crystal; symmetry; case; functional; remark; result
amorphous HfO2 with 6.7 OH per nm²; -; "C atom (bonded to 3 F and C; C-F 1.33 to 1.38 Å, C-C 1.51 Å) of intact adsorbed hexafluoroacetylacetone (enol), coverage 0.84 per nm²"; r2SCAN on r2SCAN+rVV10 geometries; "one small patch, and a learned potential made the glass; at best metastable, as a reacted form is lower; a bond of the surface opens; less sure, as electrons probably drifted into a level that the hole pulls down"; "final-state Bader charge of C, including the core-hole charge 0.83 e; extra electrons in the adsorbate's Bader volumes with the core hole relative to the ground state (overestimate of charge transfer) 0.18"
amorphous SiO2 with 1.4 free OH per nm²; -; etch step (*O)3SiF + HCl(g) → (*O)2SiClF + *OH (HCl breaking the Si-O back bond), at the Si that starts bonded to F at 1.58, O at 1.62, O at 1.64 and O at 1.66 Å, whose 1.66 Å bond breaks, 1.45 nm² cell; HSE06-D3(BJ)//r2SCAN+rVV10 with a ωB97M-V cluster correction; "not checked against measurements; one patch of a glass that a learned potential made; one site of one small amorphous model; the surface is metastable, as it has a lower form"; "pre-reaction adsorption energy (negative = favorable) -0.31 eV; ΔE_rxn from isolated reactants to product -1.16 eV"
boron-doped wurtzite Al0.75Sc0.25N (8.33% of cation sites); -; (0001) film, biaxial strain ε = +2%, one quasi-random cation arrangement in an Al32Sc12B4N48 cell; r2SCAN+rVV10; not checked against measurements; "unit-cell edge length a 3.270 angstrom; lattice constant c 4.850 angstrom"
α-Al2O3; R-3c; rhodium-on-aluminum substitution, total magnetization (μB): 1 for q = -3, 0 for q = -4; r2SCAN + one-dimensional multiphonon theory with HSE06 coupling; "one charge is never the lowest (negative U); an unsure charge correction; the repulsion is overstated; depends on where the coupling is taken; such values missed their lab check badly, and real capture can be far faster"; direct MPE electron capture cross section at 300 K (initial charge -3) 4e-23 cm²
rutile SnO2; -; cobalt-on-tin substitution; r²SCAN; -; "number of unpaired electrons per defect of charge +1 2; number of unpaired electrons per defect of charge 0 1; on-site magnetic moment of Co in the +1 charge state, integrated over the PAW sphere 1.35 μ_B; on-site magnetic moment of Co in the 0 charge state, integrated over the PAW sphere 0.90 μ_B"
InGaZnO4 in a low-density amorphous state at 4.75 g/cm³; -; "In atom (bonded to 4 O; 3.66 Å from the defect) at an O vacancy (charge +2; the missing O was bonded to 1 In, 1 Ga and 2 Zn; nearest metals Zn at 2.0 Å, Ga at 2.1 Å, Zn at 2.1 Å, In at 2.9 Å and Zn at 3.1 Å)"; LAK on r2SCAN geometries; "such values missed their lab check, which had only other elements; a learned potential made the glass"; ¹¹⁵In C_Q -374 MHz
bare (111)-oriented Cu2O surface; -; ordered monolayer of the thiol C6H6S (R-SH → RS* + H*, R = phenyl, H* on a surface anion), packing density 3.23 molecules/nm², 1 per supercell; optB88-vdW on rev-vdW-DF2 geometries; "this kind of calculation missed its lab check; such changes were mostly too negative; a non-stoichiometric surface may be more stable; includes a rearrangement of the surface"; vacuum level shift ΔE_vac on coating, excluding band bending -1.24 eV
amorphous oxide with a metal composition of In:Ga:Zn = 1:3:6; -; "O atom (bonded to 3 Zn; 2.79 Å from the defect) at an O vacancy holding one H (charge +1; as H on metal; the missing O was bonded to 1 Ga and 3 Zn; nearest metals Ga at 1.7 Å, Zn at 2.1 Å, Zn at 2.4 Å, Zn at 2.8 Å and Zn at 3.3 Å)"; r²SCAN; "not checked against measurements; a learned potential made the glass; without the cell's charged background, about 0.2 eV higher per unit of positive charge; with the core hole its sign may differ"; "O 1s binding energy shift in the initial-state approximation, relative to the O mean in the pristine film -0.36 eV; initial-state ΔBE(O 1s) vs. the same atom without the defect -0.04 eV"